First-principles data

pristine Rh(111), ordered monolayer of the phosphonic acid C12H27O3P (R-PO(OH)2 → RPO3H* + ½ H2, R = dodecyl), 3.22 molecules/nm², 1 per cell
functional: optB88-vdW on rev-vdW-DF2 geometries
remark: not checked against measurements
monolayer formation energy per molecule from the uncoated substrate and the vapor (negative values favorable): -2.87 eV

Ag in Fm-3m, unsupported (110) film with a thickness of 0.44 nm, made, 3 ML, T = 300 K, I ∥ [1-10]
functional: r2SCAN
remark: not checked against measurements
Sharvin conductance per unit width: 5.55 G₀/nm
conductance per unit cross-section in the ballistic limit: 0.988 ×10¹⁵ S/m²
(G_bal/A)/(G_bal/A)_bulk: 1.09
conductivity relative to bulk at the same constant relaxation time: 1.04

Nb(CH3O)5 + BH3 → NbH(CH3O)4 + BH2OCH3 (gas-phase ligand exchange)
functional: ωB97X-D3(BJ)
length of the first reactant's niobium–oxygen bond undergoing reaction: 1.90 angstrom
first-reactant Mayer bond order for the Nb–O bond that undergoes reaction: 0.96
Hirshfeld partial charge on the Nb atom of the first reactant: 1.00 e
separation between the B and H atoms of the second reactant's reacting bond: 1.20 angstrom
Mayer bond order of the reacting B-H bond in the second reactant: 0.98
B Hirshfeld charge (reactant 2): 0.18 e

hydroxylated m-ZrO2(-111) slab carrying 4.5 bridging OH per nm², H2O adsorbed on a full inhibitor layer of bis(dimethylamino)dimethylsilane (bound by SiMe2(NMe2)2 + H* → SiC4H12N* + C2H7N; 2.3 per nm²), slab cell with a surface area of 1.33 nm²
functional: optB88-vdW//r2SCAN+rVV10
remark: r2SCAN+rVV10 missed its lab check on layers' densities and losses
E_ads of the molecule (negative = bound): -0.96 eV